## Tm2Be2O5 (P-1, #2)
DFT-r2SCAN results
heat of formation: -3.44 eV per atom

## Ca4La6IrPd39Al10 (Pmm2, #25)
DFT-r2SCAN results
heat of formation: -0.82 eV per atom